Computed values

In the lab, CuFe2O4 (phase not stated) shows a saturation magnetisation of 0.17 T (298 K). r²SCAN predicts that monoclinic copper ferrite (CuFe$_{2}$O$_{4}$) (Cm, no. 8) has a largest atomic moment of 3.81 μB, a magnetisation of 0.16 T, a size of the spin polarisation at Fermi level of 100 % and a lead of parallel spins over the best other order of -161.9 meV per magnetic atom.

r²SCAN predicts that monoclinic KSi$_{3}$O$_{5}$N (P2$_{1}$, no. 4) has a formation energy of -2.57 eV/atom.

DD-RSH-CAM predicts that hexagonal potassium phosphide (K$_{3}$P) (P6$_{3}$/mmc, no. 194) has a calculated excess of the least direct gap over the band gap by DD-RSH-CAM of 0.06 eV.

GGA-PBE gives monoclinic Mg$_{2}$Ti$_{3}$Ta$_{2}$O$_{13}$ (Pm, no. 6) (spin-unpolarized) a formation energy of -2.88 eV/atom.